DFT results

r2SCAN gives LiRuF$_4$ [P2$_1$/c] a crystallographic density D$_x$ of 4.57 g cm⁻³, a decomposition energy (negative if stable) of 34 meV/atom and a cohesive energy of 4.21 eV/atom.
r2SCAN predicts that ZnIn$_2$SnN$_4$ [Pm] has a crystallographic density D$_x$ of 6.68 g cm⁻³, a decomposition energy (negative if stable) of 45 meV/atom and a cohesive energy of 3.62 eV/atom.
r2SCAN gives Gd$_2$HgO$_4$ [P$\bar{3}$m1] a crystallographic density D$_x$ of 8.31 g cm⁻³, a decomposition energy (negative if stable) of -38 meV/atom and a cohesive energy of 5.65 eV/atom.
r2SCAN predicts that Fe2(NH3)2N3H3 [R32] has a crystallographic density D$_x$ of 2.10 g cm⁻³, a decomposition energy (negative if stable) of 113 meV/atom and a cohesive energy of 3.57 eV/atom.